When Sc2Se2Te (Immm) is calculated with rSCAN, the direction-averaged hole mass m_h (harmonic mean) is 0.253 m_0.
When LiCuSc₂Se₄ (I4̄2m) is calculated with DFT (r2SCAN) (remark: doubtful), the direction-averaged hole mass m_h (harmonic mean) is 2.035 m_0.
We ran DFT (r2SCAN) on MgAgInTe3 (Cm) (remark: doubtful) and found that its direction-averaged hole mass m_h (harmonic mean) is 0.632 m_0.
We ran GLLB-SC on Sr₃AsBr₃ (Pm3̄m) and found that its direction-averaged hole mass m_h (harmonic mean) is 0.515 m_0.
When Pb₃ZnSn₂Te₆ (Amm2) is calculated with HISS (remark: doubtful: the gap is so narrow that the bands may be inverted), the direction-averaged hole mass m_h (harmonic mean) is 0.147 m_0.
When WMoO₆ (R3m) is calculated with mBEEF (remark: doubtful), the direction-averaged hole mass m_h (harmonic mean) is 1.751 m_0.
When H2InI2Br3 (P1) is calculated with PBEsol+D3(BJ), the direction-averaged hole mass m_h (harmonic mean) is 0.799 m_0 and the E_mix (ref. H₂InI₅ and H₂InBr₅, both P1) is 14.79 meV per atom.
We ran optB88-vdW on RbAgPbF₆ (P312) (remark: doubtful: it relaxed to a cell whose proportions differ from the given one's by over 8%) and found that its direction-averaged hole mass m_h (harmonic mean) is 8.088 m_0.
When vacancy-ordered double perovskite Cs2ZrBr6 (Fm-3m) is calculated with DFT (PBEsol) (remark: doubtful), the direction-averaged hole mass m_h (harmonic mean) is 1.214 m_0.
When Al₃GaTe₆ (P1) is calculated with DFT (PBEsol), the direction-averaged hole mass m_h (harmonic mean) is 0.619 m_0, the Voigt–Reuss–Hill shear modulus is 16.80 GPa, the isotropic Young's modulus in the Voigt–Reuss–Hill (VRH) scheme is 41.62 GPa, the highest phonon frequency at q = 0 for the cell used in the calculation is 342.8 cm-1, the E_mix (ref. Al₂Te₃ and Ga₂Te₃, both Imm2) is 1.263 meV per atom and the Poisson's ratio ν_H in the Hill approximation is 0.239.
When RbCd2BO3Cl2 (R32) is calculated with DFT (PBEsol), the direction-averaged hole mass m_h (harmonic mean) is 2.117 m_0, the Voigt–Reuss–Hill shear modulus is 8.56 GPa, the isotropic Young's modulus in the Voigt–Reuss–Hill (VRH) scheme is 22.87 GPa, the elastic tensor component C11 is 57.92 GPa, the elastic tensor component C12 is 24.27 GPa and the elastic tensor component C13 is 15.02 GPa.
We ran rev-vdW-DF2 on AsSeCl (R3m) and found that its direction-averaged hole mass m_h (harmonic mean) is 0.763 m_0, its Voigt–Reuss–Hill shear modulus is 15.98 GPa, its isotropic Young's modulus in the Voigt–Reuss–Hill (VRH) scheme is 40.72 GPa, its elastic tensor component C11 is 80.33 GPa and its elastic tensor component C12 is 25.16 GPa.
We ran PBEsol+D3(BJ) on MgCd₄Se₄S (P1) and found that its direction-averaged hole mass m_h (harmonic mean) is 0.271 m_0.
We ran DFT (PBEsol) on Pd₂P₄S₁₁O (P2) and found that its direction-averaged hole mass m_h (harmonic mean) is 0.944 m_0, its Voigt–Reuss–Hill shear modulus is 12.12 GPa, its isotropic Young's modulus in the Voigt–Reuss–Hill (VRH) scheme is 30.81 GPa, its highest phonon frequency at q = 0 for the cell used in the calculation is 695.9 cm-1, its Poisson's ratio ν_H in the Hill approximation is 0.271 and its polycrystalline longitudinal elastic wave velocity v_l is 3.514 km s⁻¹.
When Ca₃BeN₂O (P4/mmm) is calculated with DFT (PBEsol), the direction-averaged hole mass m_h (harmonic mean) is 0.697 m_0, the Voigt–Reuss–Hill shear modulus is 49.72 GPa, the isotropic Young's modulus in the Voigt–Reuss–Hill (VRH) scheme is 127.7 GPa, the elastic tensor component C11 is 189.8 GPa and the elastic tensor component C12 is 45.58 GPa.
We ran DFT (r2SCAN) on LaAlIn₂O₆ (R3̄) (remark: doubtful) and found that its direction-averaged hole mass m_h (harmonic mean) is 1.951 m_0.